Task: estimate the r2SCAN result for Na₄LiF₅ (I4/mmm) ((001)-plane biaxial strain: +2%).
Answer: calculated band-gap energy 7.12 eV